DFT results

Within PBEsol, HfNbAs4 in Cm is found to have a crystal density of 8.571 g/cc, an average nearest-neighbor distance ⟨dNN⟩ of 2.626 Å, a unit cell dimension a of 9.491 Å, a lattice constant b of 3.331 Å, a c of 7.996 Å and an angle between the a and c axes of the conventional cell of 118.9 °. rutile NiF2 was studied in PBE, where its calculated minimum direct band gap equals 1.393 eV. In experiments on it, the band gap is 9.0 eV. BaPbTi2O6 in Pmm2 (+1.5% shear strain between [001] and [010]) was studied in PW91 (remark: doubtful), where its average electron effective mass equals 0.69 m₀. Within PBEsol, CsCl-type RuSi (+2% biaxial strain in the (001) plane) (remark: without LO-TO splitting) is found to have a highest-frequency Γ mode without LO–TO splitting of 218 cm-1. Within PBEsol, ordered Hf0.25Zr0.25Ti0.5O2 in P2 is found to have a volume of 12.7 Å^3/atom. Within PBEsol, Rb2MnSe2 in Ibam is found to have a calculated band gap Eg of 1.10 eV. PbCdSeTe in R3m was studied in MACE-MPA-0 (machine-learned potential), where its volume equals 29.4 Å^3/atom. Within r²SCAN+rVV10, W2Re2S4TeSe3 in Pm (at 2 GPa) is found to have a calculated band gap Eg of 0.00 eV. RuCoAl2 in P4/mmm (+2% uniaxial strain along [110], other dimensions held) was studied in r2SCAN, where its near-Fermi-level density of states (DOS, window half-width ≈ 0.2 eV) equals 0.449 states/eV per atom and its mean Fermi speed equals 5.172 10⁵ m/s. Au2Mg in I4/mmm was studied in PBEsol, where its heat of formation equals -0.46 eV/atom. SnIn2Se2Te2 in R3m was studied in LDA, where its heat of formation equals -0.36 eV/atom. MoAl2 in Fm-3m was studied in LDA (remark: doubtful; without LO-TO splitting), where its highest-frequency Γ mode without LO–TO splitting equals 280 cm-1. Within PBE, wurtzite ZnS in P63mc (+2% biaxial strain in the (0001) plane, other dimensions held) is found to have a calculated minimum direct band gap of 1.929 eV. As measured, unstrained ZnS (2H, P63mc) has a band gap of 3.91 eV (2 K, gap at Gamma). A sheet of CdI2 was studied in PBEsol, where its electron affinity (EA) equals 3.83 eV. Within HSE06@PBE, InGaAl4N6 in Cm is found to have a calculated minimum direct band gap of 3.653 eV. Within PBE, GeSi5C6 in P3m1 (+3% uniaxial strain along [11-20]) is found to have a calculated minimum direct band gap of 3.047 eV.